DFT results

crystal; case; functional; remark; smallest-magnitude principal value of the ¹⁷⁷Hf hyperfine tensor [MHz]; intermediate-magnitude principal value of the ¹⁷⁷Hf hyperfine tensor [MHz]; largest-magnitude principal value of the ¹⁷⁷Hf hyperfine tensor [MHz]
monoclinic HfO2; complex formed by a F atom occupying an O lattice site and an interstitial H atom, charge +1, spin 1/2, on the O site with 3 Hf at a mean 2.08 Å, about C1 symmetry, nucleus: Hf with 7 O at 2.06 to 2.25 Å, 3.2 Å from the atom with the most spin; HSE06; "hardly checked against measurements for such a metal; this charge is never the stable one; the orbital term is left out, and may be large; the isotropic part lacks core polarization"; -7.39; -23.2; -25.3